Computed values

- ring adsorbate cyclo[CH(SiI2)CHCHCHCH] on ScSi(010) (Sc/Si-terminated, c < a < b): rev-vdW-DF2 (remark: some starts fell apart, so it may be short-lived) d(I_ads–Sc_surf), shortest 2.96 Å, d(C_ads–Sc_surf), shortest 2.43 Å, d(H_ads–Sc_surf), shortest 2.26 Å, largest I-Si bond length inside the adsorbate 2.77 Å, Si–C bond length in the adsorbate 1.96 Å, C–H bond length in the adsorbate 1.17 Å